First-principles data

ZrPtBa2O6 (Fm-3m, No. 225), Zr-site Nb; r2SCAN with HSE06 band edges (remark: further charges may be stable); transition level above valence band (+1/0) 2.40 eV; transition level below conduction band (+1/0) 0.91 eV
SnZnF6 (R-3, No. 148), (0001) slab, terminated by a half-occupied layer of Zn over 3 F; r2SCAN; outer atoms move out from slab middle (Zn) -2.24 Å
LaSiO3F (P-62c), (10-12) surface, ending in F over SiO2; r2SCAN; outer atoms move out from slab middle (F) -0.12 Å
MgLi2Br4 (Cmmm, No. 65), Mg-site Cu; DD-RSH-CAM; transition level above valence band (+1/0) 0.66 eV; transition level below conduction band (+1/0) 6.81 eV; transition level above valence band (0/-1) 4.10 eV; transition level below conduction band (0/-1) 3.36 eV; transition level above valence band (-1/-3) 6.86 eV; transition level below conduction band (-1/-3) 0.60 eV
BiSbTe3 (R3m); HSE06; calculated layer band gap 1.20 eV
AlInP2 (I-42d, No. 122); r2SCAN; volume 22.9 Å³/atom
Al2BeSiN4 (I-42m, No. 121), Si vacancy, growth conditions giving the lowest defect formation energy; r2SCAN with HSE06 band edges; formation energy with Fermi level in mid gap 8.24 eV
beta-InSe (P63/mmc), interstitial H, in the growth that favours it most; r2SCAN+rVV10 with HSE06 band edges; formation energy with Fermi level at valence band top (charge +1) 1.10 eV; formation energy with Fermi level at valence band top (charge 0) 2.20 eV; formation energy with Fermi level at valence band top (charge -1) 2.67 eV